Computed values

- amorphous SiO2 with 4.1 OH per 100 Å² of surface, reaction Ru(acac)2(CO)2 → Ru(acac)2(CO)* + CO (Ru(acac)2(CO)2 = bis(acetylacetonato)dicarbonylruthenium) at a full inhibitor layer of (dimethylamino)trimethylsilane (bound by SiMe3(NMe2) + H* → SiC3H9* + C2H7N; 2.8 per nm²), 1.45 nm² surface unit cell: optB88-vdW//r2SCAN+rVV10 (remark: not checked against measurements; a higher saddle may lie on the way; from a constrained structure, not a true saddle; one patch of a glass that a learned potential made; the slab has a lower form) TS energy relative to separated reactants 2.04 eV, ΔE‡ (from the adsorbed state) 3.20 eV, shift of the transition-state energy by the inhibitor, inhibited less uninhibited surface, each at its best site 1.58 eV
- amorphous MoO3 with 4.1 OH per nm² (a model of molybdenum's native oxide), reaction O-[C6H11]* + MoO2Cl2 → O-MoOCl2(O[C6H11])* at a full inhibitor layer of 3-hexyne (bound by hexyne + H* → C6H11*; 2.7 per nm²), 1.46 nm² cell: optB88-vdW//r2SCAN+rVV10 (remark: not checked against measurements; one patch of a glass that a learned potential made) TS energy relative to separated reactants 0.51 eV, ΔE‡ (from the adsorbed state) 1.29 eV, ΔE_rxn (separated reactants → adsorbed products) -0.89 eV
- amorphous Al2O3 with 7.2 OH per 100 Å² of surface, reaction O-[C2H6ClSi]* + MoO2Cl2 → O-MoOCl2(O[C2H6ClSi])* at a full inhibitor layer of dichlorodimethylsilane (bound by SiMe2Cl2 + H* → SiC2H6Cl* + HCl; 3.6 per nm²), less one molecule per cell,, 1.11 nm² surface unit cell: HSE06-D3(BJ)//r2SCAN+rVV10 (remark: not checked against measurements; one patch of a glass that a learned potential made; the slab has a lower form) TS energy relative to separated reactants 0.18 eV, ΔE‡ (from the adsorbed state) 1.02 eV, ΔE_rxn (separated reactants → adsorbed products) -1.23 eV
- bare ruthenium(0001), reaction [C4H11O3P]* + Ru(tmm)(CO)3 → [C4H11O3P]Ru(tmm)(CO)2* + CO (Ru(tmm)(CO)3 = tricarbonyl(trimethylenemethane)ruthenium) at a full inhibitor layer of butylphosphonic acid (bound by BuPO3H2 → PC4H10O3* + ½ H2; 5.7 per nm²), less one molecule per cell,, 1.57 nm² surface unit cell: rev-vdW-DF2//r2SCAN+rVV10 (remark: not checked against measurements; from a constrained structure, not a true saddle; the reference layer relaxed to a lower form) TS energy relative to separated reactants 3.89 eV, ΔE‡ (from the adsorbed state) 4.25 eV
- Si40O40N18C10H14 model of amorphous SiOCN with 11 at.% hydrogen, reaction Si-N + HF → Si-F + H-N of one molecule with one Si-N bond, one site chosen for a low-lying TS, bond length 1.73 Å, attacked Si neighbors: 2 O + 1 N + 1 C, leaving N neighbors: 3 Si, angles to the bond: 107°, 135°: PBE0-D3(BJ) on r2SCAN+rVV10 geometries (remark: barely checked against measurements; the glass is a bond-switching model; probably about 0.2 eV too low, to judge by coupled cluster on molecules; the highest of 2 saddles; the attacked bond doesn't fully break) transition-state energy relative to the gas-phase molecule and pristine glass 0.13 eV, reaction barrier measured from the molecule's most stable state beside the bond 0.66 eV
- bare copper(111), reaction MoO2Cl2 → MoO2Cl* + Cl* at a full inhibitor layer of acetylacetone (enol) (bound by Hacac → C5H7O2* + ½ H2; 2.7 per nm²), 1.48 nm² surface unit cell: optB88-vdW//r2SCAN+rVV10 (remark: not checked against measurements; from a constrained structure, not a true saddle; the inhibitors move aside, over an unknown barrier; the top may be a constrained point on the way into the layer) TS energy relative to separated reactants -0.62 eV, shift of the transition-state energy by the inhibitor, inhibited less uninhibited surface, each at its best site 0.17 eV
- amorphous SiCN:H with a hydrogen content of 21 at.% (simulation cell Si46N32C26H28), reaction Si-H + HF → Si-F + H2 of one molecule with one Si-H bond, local environment of one 1.48 Å bond selected for low product-state energy: target Si linked to 1 H and 3 N, outgoing H to 1 Si: rev-vdW-DF2 on r2SCAN+rVV10 geometries (remark: barely checked against measurements; the glass is a bond-switching model; this glass's gap and easiest reactions may be those of defects; probably about 0.2 eV too low, to judge by coupled cluster on molecules) transition-state energy relative to the gas-phase molecule and pristine glass 1.23 eV, reaction barrier measured from the molecule's most stable state beside the bond 1.63 eV
- amorphous Si3N4 with 4.3 NH2 and 4.3 NH per nm², reaction [C5HF6O2]* + Ru(tmm)(CO)3 → [C5HF6O2]Ru(tmm)(CO)2* + CO (Ru(tmm)(CO)3 = tricarbonyl(trimethylenemethane)ruthenium) at a full inhibitor layer of hexafluoroacetylacetone (enol) (bound by Hhfac + NH2* → C5HO2F6* + NH3; 1.7 per nm²), less one molecule per cell,, 1.16 nm² cell: r2SCAN+rVV10 (remark: not checked against measurements; its edge-sharing tetrahedra may be unusually reactive; one patch of a glass that a learned potential made; the slab has a lower form) TS energy relative to separated reactants 1.20 eV, ΔE‡ (from the adsorbed state) 1.98 eV, ΔE_rxn (separated reactants → adsorbed products) 0.67 eV, reaction energy including product desorption, relative to the separated reactants 0.89 eV
- amorphous HfO2 with 6.7 OH per 100 Å² of surface, reaction [C4H10O3P]H* + Hf(MeCp)2Me(OMe) → [C4H10O3P]Hf(MeCp)2(OMe)* + CH4 (Hf(MeCp)2Me(OMe) = methoxo(methyl)bis(methylcyclopentadienyl)hafnium) at a full inhibitor layer of butylphosphonic acid (bound by BuPO3H2 + OH* → PC4H10O3* + H2O; 3.3 per nm²), 1.19 nm² surface unit cell: r2SCAN+rVV10 (remark: not checked against measurements; one patch of a glass that a learned potential made) TS energy relative to separated reactants 0.07 eV, ΔE‡ (from the adsorbed state) 0.99 eV
- bare Pt(111), reaction Ru(tmm)(CO)3 → Ru(tmm)(CO)2* + CO* (Ru(tmm)(CO)3 = tricarbonyl(trimethylenemethane)ruthenium) at a full inhibitor layer of (dimethylamino)trimethylsilane (bound by SiMe3(NMe2) → SiC5H14N* + ½ H2; 1.8 per nm²), less one molecule per cell,, 1.67 nm² cell: r2SCAN+rVV10 (remark: not checked against measurements) TS energy relative to separated reactants -3.82 eV, ΔE‡ (from the adsorbed state) 0.26 eV, shift of the transition-state energy by the inhibitor, inhibited less uninhibited surface, each at its best site -0.12 eV, ΔE_rxn (separated reactants → adsorbed products) -4.12 eV
- borophosphosilicate glass (Si28B6P4O75, B:P:Si = 3:2:14), reaction P=O + NH3 → P(NH2)-OH of one molecule with one P=O bond, mean value for 3 representative bonds: r2SCAN on r2SCAN+rVV10 geometries (remark: barely checked against measurements; the glass is a bond-switching model; probably about 0.2 eV too low, to judge by coupled cluster on molecules) transition-state energy relative to the gas-phase molecule and pristine glass 1.65 eV
- bare tungsten(110), reaction HfCp(NMe2)3 → C11H22HfN3* + H* (by C-H scission; HfCp(NMe2)3 = (cyclopentadienyl)tris(dimethylamido)hafnium) at a full inhibitor layer of diethyl sulfide (bound by Et2S → C2H5S* + C2H5*; 2.7 per nm²), 1.48 nm² surface unit cell: rev-vdW-DF2//r2SCAN+rVV10 (remark: not checked against measurements; the inhibitors move aside, over an unknown barrier) TS energy relative to separated reactants 0.96 eV, ΔE‡ (from the adsorbed state) 1.60 eV, shift of the transition-state energy by the inhibitor, inhibited less uninhibited surface, each at its best site 3.63 eV, ΔE_rxn (separated reactants → adsorbed products) 0.69 eV
- TiN(111) capped with a complete NH layer in place of the next N layer, reaction N-H* + MoCl5 → N-MoCl4* + HCl, 0.93 nm² surface unit cell: rev-vdW-DF2//r2SCAN+rVV10 (remark: r2SCAN+rVV10 missed its lab check on barriers; a lower path may exist) TS energy relative to separated reactants -0.32 eV
- amorphous InGaZnO4, reaction Ga-O + H2 → Ga-H + H-O of one molecule with one Ga-O bond, at one 1.89 Å bond picked for a low transition state, with the attacked Ga bonded to 5 O, and the leaving O to 2 Ga and 1 Zn at angles of 96° and 149° to the bond: PBE0-D3(BJ) on r2SCAN+rVV10 geometries (remark: barely checked against measurements; a learned potential made the glass; other bonds change too; probably about 0.2 eV too low, to judge by coupled cluster on molecules; the search is unsure in glasses with a metal; reducing the cations instead may be far more favourable; the attacked bond doesn't fully break) transition-state energy relative to the gas-phase molecule and pristine glass 0.93 eV
- FSG (SiOF) with 7 at.% F (modeled as Si36F8O68), reaction Si-F + HCl → Si-Cl + HF of one molecule with one Si-F bond, one 1.58 Å bond sampled as typical, leaving F initially bonded to 1 Si, attacked Si lying 1.58 Å from its F neighbour and 1.60, 1.60 and 1.63 Å from its three O neighbours: r2SCAN+rVV10 (remark: barely checked against measurements; the glass is a bond-switching model; probably about 0.2 eV too low, to judge by coupled cluster on molecules) transition-state energy relative to the gas-phase molecule and pristine glass 1.55 eV, reaction barrier measured from the molecule's most stable state beside the bond 1.82 eV
- amorphous Ta2O5 with 4.7 OH per 100 Å² of surface, reaction O-[C5H13O2Si]* + Hf(NMe2)4 → O-Hf(NMe2)3* + [C5H13O2Si]NMe2 (Hf(NMe2)4 = tetrakis(dimethylamido)hafnium) at a full inhibitor layer of trimethoxy(propyl)silane (bound by Si(nPr)(OMe)3 + H* → SiC5H13O2* + CH4O; 1.6 per nm²), less one molecule per cell,, 1.27 nm² surface unit cell: rev-vdW-DF2//r2SCAN+rVV10 (remark: not checked against measurements; from a constrained structure, not a true saddle; one patch of a glass that a learned potential made; other bonds change too; the slab has a lower form) TS energy relative to separated reactants 0.72 eV
- glassy Si2N2O, reaction Si-O + HCl → Si-Cl + H-O of one molecule with one Si-O bond, at one Si–O–Si linkage of 122°, 1.63 Å breaking bond selected for a low-energy saddle point, target Si bonded to 3 O and 1 N, leaving O to 2 Si: PBE0-D3(BJ) on r2SCAN+rVV10 geometries (remark: barely checked against measurements; a learned potential made the glass; probably about 0.2 eV too low, to judge by coupled cluster on molecules; the attacked bond doesn't fully break) transition-state energy relative to the gas-phase molecule and pristine glass 0.78 eV, reaction barrier measured from the molecule's most stable state beside the bond 0.86 eV
- hydroxylated monoclinic ZrO2 (-111) surface with a bridging OH density of 4.5 nm⁻², reaction [C4H10O3P]H* + Ru(EtCp)2 → [C4H10O3P]Ru(EtCp)* + EtCpH (Ru(EtCp)2 = bis(ethylcyclopentadienyl)ruthenium) at a full inhibitor layer of butylphosphonic acid (bound by BuPO3H2 + OH* → PC4H10O3* + H2O; 4.5 per nm²), 1.33 nm² surface unit cell: rev-vdW-DF2//r2SCAN+rVV10 (remark: not checked against measurements; the reference layer relaxed to a lower form) TS energy relative to separated reactants 2.50 eV, ΔE‡ (from the adsorbed state) 3.20 eV, ΔE_rxn (separated reactants → adsorbed products) 1.61 eV, reaction energy including product desorption, relative to the separated reactants 2.63 eV
- amorphous TiO2 with 4.1 OH per 100 Å² of surface, reaction [C6H6N]* + Ru(tmm)(CO)3 → [C6H6N]Ru(tmm)(CO)2* + CO (Ru(tmm)(CO)3 = tricarbonyl(trimethylenemethane)ruthenium) at a full inhibitor layer of aniline (bound by aniline + OH* → C6H6N* + H2O; 2.7 per nm²), less one molecule per cell,, 1.46 nm² surface unit cell: HSE06-D3(BJ)//r2SCAN+rVV10 (remark: not checked against measurements; from a constrained structure, not a true saddle; one patch of a glass that a learned potential made) TS energy relative to separated reactants 1.28 eV, ΔE‡ (from the adsorbed state) 2.13 eV
- amorphous SiC:H with a hydrogen content of 42 at.% (simulation cell Si40C44H60), reaction Si-H + H2O → Si-OH + H2 of one molecule with one Si-H bond, local environment of one 1.49 Å bond selected for low product-state energy: target Si linked to 1 H and 3 C, outgoing H to 1 Si: r2SCAN+rVV10 (remark: barely checked against measurements; the glass is a bond-switching model; probably about 0.2 eV too low, to judge by coupled cluster on molecules) transition-state energy relative to the gas-phase molecule and pristine glass 1.50 eV, reaction barrier measured from the molecule's most stable state beside the bond 1.92 eV
- amorphous organosilicate dielectric (SiCOH) averaging 0.33 methyl groups per silicon atom (simulated as Si30C10O55H30), reaction Si-O + H2 → Si-H + H-O of one molecule with one Si-O bond, minimum encountered when sampling such bonds: r2SCAN on r2SCAN+rVV10 geometries (remark: barely checked against measurements; the glass is a bond-switching model; probably about 0.2 eV too low, to judge by coupled cluster on molecules) transition-state energy relative to the gas-phase molecule and pristine glass 2.20 eV
- organosilicate glass (SiCOH) with CH3/Si = 2/3 (Si27C18O45H54 model), reaction Si-O + H2 → Si-H + H-O of one molecule with one Si-O bond, one representative site, d(Si–O) = 1.64 Å, ∠Si–O–Si = 138°, attacked Si bound to 3 O + 1 C, leaving O to 2 Si: r2SCAN on r2SCAN+rVV10 geometries (remark: barely checked against measurements; the glass is a bond-switching model; probably about 0.2 eV too low, to judge by coupled cluster on molecules) transition-state energy relative to the gas-phase molecule and pristine glass 2.82 eV, reaction barrier measured from the molecule's most stable state beside the bond 2.81 eV
- a-SiO2 with OH:Si = 1:6 (Si36O75H6 cell), reaction Si-O + NH3 → Si-NH2 + H-O of one molecule with one Si-O bond, single 1.64 Å bond picked for low TS energy, attacked Si 4-fold coordinated by O, leaving O 2-fold coordinated by Si, bond angle at that O 120°: r2SCAN on r2SCAN+rVV10 geometries (remark: barely checked against measurements; the glass is a bond-switching model; probably about 0.2 eV too low, to judge by coupled cluster on molecules) transition-state energy relative to the gas-phase molecule and pristine glass 0.54 eV, reaction barrier measured from the molecule's most stable state beside the bond 0.90 eV
- bare molybdenum(110), reaction MoCl5 → MoCl4* + Cl* at a full inhibitor layer of 1-hexyne (bound by BuCCH → C6H9* + ½ H2; 5.9 per nm²), 1.54 nm² surface unit cell: r2SCAN+rVV10 (remark: not checked against measurements; a structure isn't fully relaxed; the top may be a constrained point on the way into the layer) TS energy relative to separated reactants 1.99 eV